Calculated properties

formula & symmetry & theory & electrons per atom (filled shells, Sc 3d) & band centre from the Fermi level (filled shells, Sc 3d) [eV] & electrons per atom (filled shells, Ga 4s) & band centre from the Fermi level (filled shells, Ga 4s) [eV] & electrons per atom (filled shells, Ga 4p) & band centre from the Fermi level (filled shells, Ga 4p) [eV] \\
\hline
ScGa2 & Imma & DFT-r2SCAN & 1.9 & -1.66 & 1.0 & -7.06 & 2.3 & -3.46 \\